First-principles data

| formula | system | theory | remark | molecular adsorption energy (negative if bound) [eV] |
|---|---|---|---|---|
| amorphous WO3 with 4.1 OH per nm² (a model of tungsten's native oxide), carrying the product of O-H* + Mo(NtBu)2(NMe2)2 → O-Mo(NtBu)2(NMe2)* + HNMe2 | H2 adsorbed, cell footprint 1.46 nm² | rev-vdW-DF2//r²SCAN+rVV10 | not checked against measurements; one patch of a glass that a learned potential made; the precursor's own reaction is doubtful | -0.10 |
| Cu2O(100) with 5.6 bridging OH per nm² (a model of copper's native oxide), carrying the product of Ru(cymene)(chd) → C16H21Ru* + H* (by C-H scission, and then H2O leaves to the gas, taking the surface's OH with it) | H2 adsorbed, 1.43 nm² cell | optB88-vdW//r²SCAN+rVV10 | not checked against measurements; the precursor's own reaction is doubtful | -0.13 |
| methyl-functionalized amorphous SiO2 (model of SiOCH) with 2.8 Si-CH3/nm² and 1.4 OH/nm² | tricarbonyl(trimethylenemethane)ruthenium adsorbed on a full inhibitor layer of (tert-butyl)(dimethylamino)dimethylsilane (bound by SiMe2(tBu)(NMe2) + H* → SiC6H15* + C2H7N; 0.7 per nm²), cell footprint 1.45 nm² | rev-vdW-DF2//r²SCAN+rVV10 | not checked against measurements; one patch of a glass that a learned potential made; the slab may have a lower form | -0.52 |
| amorphous Si3N4 film surface with NH2 and NH site densities of 4.3 and 4.3 nm⁻², respectively | tricarbonyl(trimethylenemethane)ruthenium adsorbed on a full inhibitor layer of phenol (bound by phenol → C6H5O* + H*; 1.7 per nm²), cell footprint 1.16 nm² | ωB97M-V//r²SCAN+rVV10 | not checked against measurements; one patch of a glass that a learned potential made; the slab has a lower form | -0.84 |
| aminated m-HfO2(001) (3.8 μ-NH2 and 3.8 μ-OH per nm²) | HfCl4 adsorbed on a full inhibitor layer of aniline (bound by aniline + NH2* → C6H6N* + NH3; 3.8 per nm²), less one molecule per cell,, cell footprint 1.06 nm² | HSE06-D3(BJ)//r²SCAN+rVV10 | not checked against measurements; the slab has a lower form | -2.24 |
| TiN(100) (clean surface) | dimethylbis(methylcyclopentadienyl)hafnium adsorbed, cell footprint 1.78 nm² | rev-vdW-DF2//r²SCAN+rVV10 | not checked against measurements | -0.98 |
| OH-terminated wurtzite ZnO(0001) with a bridging hydroxyl density of 5.6 nm⁻² | bis(ethylcyclopentadienyl)ruthenium adsorbed on a full inhibitor layer of aniline (bound by aniline + OH* → C6H6N* + H2O; 4.9 per nm²), less one molecule per cell,, cell footprint 1.44 nm² | optB88-vdW//r²SCAN+rVV10 | not checked against measurements; the polar slab has an unscreened field | -0.89 |
| native oxide of molybdenum, modeled as amorphous MoO3 with 4.1 OH per nm² | Mo(C6H6)2 adsorbed, cell footprint 1.46 nm² | HSE06-D3(BJ)//r²SCAN+rVV10 | not checked against measurements; a structure isn't fully relaxed; one patch of a glass that a learned potential made | -2.24 |
| amorphous Al2O3 at an OH density of 7.2 nm⁻², with the O-Ru(C5H5)* product of RuCp2 + O-H* → O-Ru(C5H5)* + CpH | H2 adsorbed, cell footprint 1.11 nm² | rev-vdW-DF2//r²SCAN+rVV10 | not checked against measurements; a bond of the adsorbed molecule is much longer than in the gas; one patch of a glass that a learned potential made; the slab has a lower form | -0.14 |
| Ru(0001) (clean surface) | H2O adsorbed on a full inhibitor layer of butanoic acid (bound by nPrCOOH → C4H7O2* + ½ H2; 6.3 per nm²), cell footprint 1.57 nm² | rev-vdW-DF2//r²SCAN+rVV10 | r2SCAN+rVV10 missed its lab check on layers' densities and losses; includes a rearrangement of the surface | -0.79 |
| bare W(110) | WF6 adsorbed on a full inhibitor layer of butanethiol (bound by BuSH → C4H9S* + ½ H2; 6.1 per nm²), less one molecule per cell,, 1.48 nm² cell | rev-vdW-DF2//r²SCAN+rVV10 | not checked against measurements; the inhibitors move aside, over an unknown barrier; the reference layer relaxed to a lower form | -1.42 |
| wurtzite CoO(0001) with 5.7 bridging OH per nm² (a model of cobalt's native oxide) | MoO2Cl2 adsorbed on a full inhibitor layer of 3-hexyne (bound by hexyne + H* → C6H11*; 2.8 per nm²), 1.40 nm² cell | optB88-vdW//r²SCAN+rVV10 | not checked against measurements; this method nearly closes the oxide's gap | -0.65 |